Computed values

formula; space group; case; functional; remark; result
orthorhombic ruthenium ditelluride; -; -; r2SCAN + spin-orbit coupling; The undoped crystal's own electrons and holes change the coefficient by 10 μV/K or more up to 10¹⁸ per cm³ at 600 K and up to 10¹⁹ at 900 K, and the second set's often at heavier doping and lower temperature too. Those values hang on the gap, and on giving electrons and holes the same relaxation time. r2SCAN usually makes a gap too narrow. HSE06 gives these bands a gap of 0.97 eV; "intrinsic carrier concentration ni at T = 300 K 2.5e+15 per cm³; intrinsic carrier concentration ni at T = 600 K 7.6e+17 per cm³; intrinsic carrier concentration ni at T = 900 K 7.7e+18 per cm³"
Ba3Ga4Si2; C2/m; -; DFT-r2SCAN; -; "plasma frequency ωp 2.4 eV; vF,rms 0.37 ×10⁶ m/s; logarithmic moment ωln of the Eliashberg function 11 meV; Allen–Dynes root-mean-square phonon frequency ω2 14 meV; electron-phonon coupling constant λ times mean square phonon energy 130 meV²; phonon energy at which the cumulative electron-phonon coupling λ(ω) reaches half its total 9.2 meV"
Ti2InC; No. 194; hole carriers; r2SCAN + spin-orbit coupling; The undoped crystal's own electrons and holes change the coefficient by 10 μV/K or more up to 10²¹ per cm³ at 300 K, up to 10²¹ at 600 K and up to 10²¹ at 900 K, and the second set's often at heavier doping and lower temperature too. Those values hang on the overlap, and on giving electrons and holes the same relaxation time. r2SCAN can close a real gap. HSE06 gives these bands no gap; "S (300 K, doping 1e+18 cm⁻³) 7 uV/K; S (300 K, doping 1e+19 cm⁻³) 7 uV/K; S (300 K, doping 1e+20 cm⁻³) 7 uV/K; S (300 K, doping 1e+21 cm⁻³) 7 uV/K"
Ag2MnSnS4; No. 121; -; DFT-r2SCAN; -; "maximum phonon wavenumber 347 1/cm; highest zone-centre LO frequency 343 1/cm; ⟨ωph⟩ 174 1/cm; Debye temperature from the mean phonon frequency 334 K; widest gap in the phonon density of states 35 1/cm; E_ZPE 32.4 meV atom⁻¹"